DFT results

Task: estimate the r2SCAN+rVV10 result for C₁₆Co₃CrNO₁₄ in P2₁/m, #11 (at a pressure of 4 GPa).
Answer: computed band gap 1.84 eV